{"compound": "Te-substituted brookite TiO2 (2 Te replacing Ti per 8 formula units)", "system": "one quasi-random cell, stress-free, space group Pc", "method": "r²SCAN+rVV10", "remark": "not checked against measurements; the brookite cell's phonons weren't tested", "mean bond length of Te [Å]": 2.056, "effective coordination number of Te": 4.9, "mean bond length of Ti [Å]": 1.948, "effective coordination number of Ti": 5.5}